Sr5Rh6O18 (100) surface (Im-3, #204) by DFT (r2SCAN) (remark: perhaps lowered by a distortion) => specific surface energy 0.89 J m-2
scheelite-type BaWO4 (I41/a), (114) surface by r²SCAN+U => specific surface energy 0.56 J m-2
ScAlCO (R-3m), (01-12) surface by DFT (r2SCAN) => specific surface energy 1.60 J m-2
Ti2CN (110) surface (P4/mmm, #123) by DFT (r2SCAN) => specific surface energy 1.56 J m-2
Tl2HfSeS2 (10-1) surface (P2_1/m, #11) by r²SCAN+rVV10 => specific surface energy 0.26 J m-2
MgNiAl3 (11-2) surface (P2_1/m, #11), without spin polarization by DFT (r2SCAN) => specific surface energy 1.14 J m-2
La3Bi3O11 (Pn-3), (110) surface by DFT (r2SCAN) (remark: perhaps lowered by a distortion) => specific surface energy 0.51 J m-2
Hf2RuAl3 (11-20) surface (P6_3/mmc, #194) by DFT (r2SCAN) => specific surface energy 2.04 J m-2
Zr3Zn3O (Fd-3m), (311) surface by DFT (r2SCAN) => specific surface energy 1.72 J m-2
Hf3Mn2Ga6 (010) surface (Pmmn, #59) by DFT (r2SCAN) => specific surface energy 1.61 J m-2
ordered Cd0.25Zn0.75S (100) surface (P-43m, #215) by r²SCAN+rVV10 => specific surface energy 0.84 J m-2
As2OS2 (113) surface (P4/nmm, #129) by r²SCAN+rVV10 => specific surface energy 0.15 J m-2
Mg3WN4 (010) surface (Pmn2_1, #31) by DFT (r2SCAN) => specific surface energy 1.23 J m-2
bismuth nickelate (111) surface (P2_1/c, #14) by r²SCAN+rVV10 => specific surface energy 1.28 J m-2
ordered SiTe0.5Se0.5 (11-23) surface (R-3m, #166) by DFT (r2SCAN) (remark: perhaps lowered by a distortion) => specific surface energy 0.05 J m-2
Ac3AlS6 (021) surface (Cmc2_1, #36) by r²SCAN+rVV10 => specific surface energy 0.74 J m-2
Sm2Ga2Te (R-3m), (10-17) surface by r²SCAN+rVV10 => specific surface energy 1.19 J m-2
ThMnCo4 (221) surface (Cmmm, #65) by DFT (r2SCAN) => specific surface energy 1.96 J m-2
Sc7Al3 (001) surface (Cmmm, #65) by DFT (r2SCAN) => specific surface energy 1.34 J m-2
La2GdSi2 (210) surface (P4/mbm, #127) by DFT (r2SCAN) => specific surface energy 1.14 J m-2
SrPtIn (210) surface (Pnma, #62) by DFT (r2SCAN) => specific surface energy 0.74 J m-2
Pd5Te2 (20-1) surface (C2/m, #12) by r²SCAN+rVV10 => specific surface energy 0.99 J m-2
Li4Ba3As4 (Immm), (110) surface by DFT (r2SCAN) (remark: may be polar) => specific surface energy 0.83 J m-2
Hg2SnSiP4 (I-4), (102) surface by DFT (r2SCAN) => specific surface energy 0.68 J m-2